{"compound": "amorphous InGaZnO4 of low density (5.53 g/cm³)", "system": "Ga atom (with a share of the trapped electrons; neighbours O at 1.80 and 1.89 Å; nearest metal Ga at 2.46 Å; 3.21 Å from the defect) at interstitial H (charge -1; as a hydroxyl; nearest metals Zn at 2.4 Å, Ga at 2.5 Å, In at 2.5 Å, In at 2.8 Å and Ga at 3.2 Å)", "method": "LAK on r2SCAN geometries", "remark": "such values missed their lab check; a learned potential made the glass; metals trap two of the electrons, and in HSE06 such forms are almost never as stable as charge +1; includes a lasting rearrangement of the glass", "⁷¹Ga quadrupole coupling C_Q (eQV_zz/h) [MHz]": 59.2, "quadrupolar asymmetry": 0.81}
{"compound": "α-cristobalite SiO₂(101) with single silanols (one OH per surface Si) at 4.9 per nm²", "system": "reaction O-Zr(C5H5)(NMe2)2* + H2O + H2O → O-Zr(C5H5)(NMe2)(OH)* + HNMe2 + H2O (co-reactant's ligand exchange; following O-H* + ZrCp(NMe2)3 → O-Zr(C5H5)(NMe2)2* + HNMe2; the grafted Zr is bonded to one O of the surface), surface cell area 1.63 nm²", "method": "ωB97M-V//r2SCAN+rVV10", "remark": "r2SCAN+rVV10 missed its lab check on barriers; a higher saddle may lie on the way", "activation energy with respect to the adsorbed reactant [eV]": 0.67, "apparent barrier referenced to separated reactants [eV]": -0.54, "ΔE‡_rev (adsorbed products) [eV]": 0.99, "effective energy barrier including the desorption step (largest climb from any state to any later state) [eV]": 1.04}